Simulation summary

We ran r²SCAN ΔSCF on r²SCAN+rVV10 geometries on a Ti atom (in C9H21O3Ti; bonded to 3 O, and to 2 O of the surface) of the adsorbed product of the step Ti(OiPr)4 → Ti(OiPr)3* + OiPr* on clean (101) face of TiO₂ in the anatase structure (coverage 0.86 per nm²) (remark: its lab check passed, but had no case like this; the product may have lower forms; less sure for a transition metal in a compound) and found that its core-level Ti 2p3/2 binding-energy shift (relative to the substrate's own line) is -0.07 eV, its initial-state part of the Ti 2p3/2 shift (relative to the substrate's own line) is -0.24 eV and its final-state (screening) part of the Ti 2p3/2 shift (relative to the substrate's own line) is 0.17 eV.
We ran PBEsol ΔSCF on r²SCAN+rVV10 geometries on a surface Ti atom (bonded to H and 5 N; 0.1 Å below the adsorbate-free surface's top heavy atom; one of 2 alike) beside intact adsorbed SiH3(NMe2) on bare (100) face of TiN (coverage 0.86 per nm²) (remark: its lab check passed, but had no case like this) and found that its core-level Ti 2p3/2 binding-energy shift (relative to the substrate's own line) is 0.03 eV.